Ga on Mg's site next to Sc on Mg's site in MgO (Fm-3m) (charge -1, spin 1/2, about C2v symmetry, nucleus: Mg with 6 O at 2.09 to 2.16 Å, 2.88 Å from the atom with the most spin, mean of 4 alike) was studied in HSE06, where its magnesium-25 quadrupole coupling constant eQV_zz/h equals 2.61 MHz, its EFG asymmetry parameter η equals 0.56, its N↑ − N↓ in the atom's Voronoi cell equals 0.022 electrons, its N_s↑ − N_s↓ in the atom's PAW sphere equals 0.001 electrons, its site-projected net spin of p character (PAW sphere) equals 0.001 electrons and its N_d↑ − N_d↓ in the atom's PAW sphere equals 0.002 electrons.